Simulation summary

Formula & System & Functional & Remark & Result \\
\hline
zinc-blende silicon carbide & N interstitial defect (N_i), 3C polytype, charge 0, C2v symmetry, local vibrational mode: the 2nd highest of 4, mostly of atoms other than the defect's N & HSE06 at r2SCAN's lattice & - & harmonic vibrational frequency 1053 cm^-1 \\
bare Re(0001) & reaction SiH2Cl2 → SiH2Cl* + Cl* (dissociative adsorption), 1.05 nm² cell & RPBE//r2SCAN+rVV10 & r2SCAN+rVV10 missed its lab check on barriers; a lower path may exist & barrier height referenced to the adsorbed state 0.36 eV; saddle-point energy relative to the separated reactants -1.20 eV; reverse activation barrier Ea(rev) 0.81 eV \\
the reaction AlClI* → AlCl* + I* on Al-terminated Ni2Al3(10-11) & - & harmonic transition-state theory on RPBE//rev-vdW-DF2 & - & log10 of the forward rate coefficient in s⁻¹ at 200 °C 10.4; log10 of the forward rate coefficient in s⁻¹ at 300 °C 10.7; log10 of the forward rate coefficient in s⁻¹ at 400 °C 10.9; log10 kb (s⁻¹ per site, unit coverages) at 300 °C 4.6 \\
a shorted capacitor of wurtzite Al0.67Sc0.33N (0001) between W(110) electrodes & 8 cation planes thick, ordered alloy with zigzag chains of the rarer cation, bcc W strained to fit the film, abrupt single-domain model, with 1 N added for each outermost cation at its top interface, polarized away from the top interface & TASK on r2SCAN+rVV10 geometries & the same calculation in HSE06 missed its lab check; an electrode reconstructed & electron Schottky barrier height with polarization pointing away from the interface 2.97 eV; n-type SBH (polarization into the interface) 1.72 eV; depth of the valence-band maximum below the electrode Fermi level (P away from the interface) 0.68 eV; hole Schottky barrier height with polarization pointing toward the interface 1.93 eV \\